Computed values

Compound & Space group & System & observed & Functional & Remark & Result \\
\hline
Mg$_3$Au$_2$Zn & Cmmm, #65 & ε_[010] = -3%, uniaxial & - & TPSS & doubtful: the k-mesh, or the interpolation on it, may be too coarse & density of states within about 0.2 eV of the Fermi level 0.264 states/eV per atom \\
Hf$_3$ZrCN$_2$ & R3m, #160 & uniaxial strain ∥ [11$\bar{2}$0]: +4.5%, transverse dimensions constant & - & DFT-PBEsol & - & density of states within about 0.2 eV of the Fermi level 0.485 states/eV per atom; energy relative to the unstrained cell 28.63 meV/atom; uniaxial stress, positive in tension 15.26 GPa \\
ScSi$_2$ & Cmcm, #63 & strained +4.5% in shear between [010] and [100] & - & DFT (LDA) & - & density of states within about 0.2 eV of the Fermi level 0.371 states/eV per atom; energy relative to the unstrained cell 8.898 meV/atom; shear stress 3.987 GPa \\
PtBi & P63/mmc & on the lattice of PtSb & - & DFT-PBEsol & - & density of states within about 0.2 eV of the Fermi level 0.439 states/eV per atom; shear modulus (Hill average) 35.98 GPa; Young's modulus (Hill average) 101.5 GPa; elastic constant C11 220.5 GPa; elastic constant C12 186.7 GPa; elastic constant C13 154.2 GPa \\
CoNi$_2$Ga & P4/mmm, #123 & (001) in-plane biaxial strain of -1% & - & DFT-PBEsol & - & density of states within about 0.2 eV of the Fermi level 1.058 states/eV per atom; mean Fermi velocity 2.132 10⁵ m/s; spin polarisation near the Fermi level -63.55 %; largest spin moment on one atom 1.177 μB; energy relative to the unstrained cell 1.509 meV/atom; mean in-plane stress, positive in tension -2.355 GPa \\
rhombohedral LaFeO$_3$ & - & - & LaFeO3 (orthorhombic perovskite, Pnma): ordered moment 4.4 μB (for Fe, neutron diffraction) & DFT (r2SCAN) & - & density of states within about 0.2 eV of the Fermi level 0.176 states/eV per atom; spin polarisation near the Fermi level -17.60 %; largest spin moment on one atom 3.915 μB \\
NdPd2Sn2 & I4/mmm, no. 139 & under uniaxial strain of -1% in the [100] direction & - & PBEsol+SOC & doubtful & density of states within about 0.2 eV of the Fermi level 1.699 states/eV per atom \\
Ba2IrZnS6 & Fm-3m & - & - & DFT-PBEsol & - & density of states within about 0.2 eV of the Fermi level 1.266 states/eV per atom; shear modulus (Hill average) 12.93 GPa; Young's modulus (Hill average) 36.67 GPa; elastic constant C11 108.8 GPa; elastic constant C12 58.27 GPa; elastic constant C44 7.96 GPa \\
MgZn$_2$Bi$_2$ & P$\bar{3}$m1, #164 & - & - & WC & - & density of states within about 0.2 eV of the Fermi level 0.227 states/eV per atom \\
BaAl$_2$SnO$_6$ & P4/mmm, #123 & P = 12 GPa & - & BEEF-vdW & - & density of states within about 0.2 eV of the Fermi level 0.192 states/eV per atom \\
CdCu$_3$S$_3$Se & Pmm2, #25 & - & - & DFT-PBEsol & - & density of states within about 0.2 eV of the Fermi level 0.711 states/eV per atom \\
Ta$_4$VMn$_5$ & P4/mmm, #123 & - & - & r2SCAN+rVV10 & - & density of states within about 0.2 eV of the Fermi level 0.240 states/eV per atom \\
ZrPo & P6$_3$/mmc, #194 & - & - & r2SCAN+SOC & - & density of states within about 0.2 eV of the Fermi level 0.328 states/eV per atom \\
Nb$_7$Ni & Im$\bar{3}$m, #229 & with the lattice vectors of V$_7$Ni & - & BEEF-vdW & - & density of states within about 0.2 eV of the Fermi level 0.731 states/eV per atom; shear modulus (Hill average) 135.1 GPa; Young's modulus (Hill average) 367.6 GPa; elastic constant C11 619.6 GPa; elastic constant C12 350.7 GPa; elastic constant C44 135.5 GPa \\
Mn2CoGe & P4/mmm & -1.5% biaxial strain in the (001) plane & - & rVV10 & - & density of states within about 0.2 eV of the Fermi level 0.817 states/eV per atom; mean Fermi velocity 2.157 10⁵ m/s; spin polarisation near the Fermi level -31.35 %; largest spin moment on one atom 2.192 μB; magnetocrystalline anisotropy (positive for an easy axis) 0.075 meV/atom; magnetocrystalline anisotropy per volume (positive for an easy axis) 0.994 MJ/m³ \\
Fe$_3$N$_2$ & I4/mmm, #139 & - & - & OFR2 & - & density of states within about 0.2 eV of the Fermi level 0.737 states/eV per atom; spin polarisation near the Fermi level -37.33 %; largest spin moment on one atom 2.318 μB \\